First-principles data

[MACE-MPA-0 (machine-learned potential)] Hf2ZrGeSi2N8 (C2, no. 5) (remark: doubtful: the cell and its end members may not have kept one structure): excess enthalpy over a mechanical mixture of I212121 HfGeSiN4 and I212121 HfZrSiN4 = 28.84 meV per atom